At the RPBE + transition-state theory with r²SCAN vibrations level, Al3Hf (space group I4/mmm) (0.2 at.% excess Al, D022 structure) (remark: the same calculation in r2SCAN missed its lab check on diffusion in compounds; a lower path may exist) shows an activation energy for net-transport (non-tracer) diffusion of whole formula units in the basal plane at 300 °C of 2.95 eV, a log10 of the mass-transport (not tracer) diffusion coefficient of whole formula units in cm²/s at 100 °C in the basal plane of -42.0, a log10 of the mass-transport (not tracer) diffusion coefficient of whole formula units in cm²/s at 300 °C in the basal plane of -28.3 and a log10 of the mass-transport (not tracer) diffusion coefficient of whole formula units in cm²/s at 400 °C in the basal plane of -24.4.